{"formula": "OH⁻-mediated Si–O bond scission in the SiO2 model cluster SiF3-OSiF3 in water", "case": "3 additional explicit water molecules, 1 M etchant, associative mechanism", "xc": "ωB97M-V/SMD//B3LYP-D4", "remark": "this method missed its lab check; no saddle was found, so a constrained structure stands in for it; in ωB97M-V/SMD it lies below a neighboring minimum, so is no barrier from that side", "ΔG‡(TS1) vs. separated reactants (Si–O formation, 25 °C) [kJ mol⁻¹]": 32.3}
{"formula": "aqueous-phase acidic Si–Br hydrolysis with H3O⁺ in a Si(SiH3)3–Br cluster representing silicon after halogen etching", "case": "3 additional explicit water molecules, 1 M etchant, associative mechanism", "xc": "ωB97M-V/C-PCM//B3LYP-D4", "remark": "this method missed its lab check; no saddle was found, so a constrained structure stands in for it; probably too high, as the hydronium must stay beside the bond", "ΔG‡(TS1) vs. separated reactants (Si–O formation, 25 °C) [kJ mol⁻¹]": 74.5, "Gibbs energy of the Si–Br cleavage/H-transfer transition state TS2 at 25 °C relative to the reactants at infinite separation [kJ mol⁻¹]": 95.9}